According to RPBE, In$_{4}$Te$_{2}$SeS (Pm, no. 6) (remark: doubtful: it includes the strain energy of another functional's geometry) has an enthalpy of mixing ΔH$_{mix}$ from the Pm end members In$_{4}$Se$_{3}$S and In$_{4}$Te$_{3}$S of -0.492 meV atom⁻¹.